Task: estimate the DFT-r2SCAN result for Pt$_9$In$_2$Sn in P4/mmm.
Answer: 5d orbital population per Pt atom (occupied states) 9.0, centroid of the occupied Pt 5d PDOS (E$_F$ = 0) -3.17 eV, 5s orbital population per In atom (occupied states) 1.2, centroid of the occupied In 5s PDOS (E$_F$ = 0) -6.24 eV, 5p orbital population per In atom (occupied states) 2.1 and centroid of the occupied In 5p PDOS (E$_F$ = 0) -4.69 eV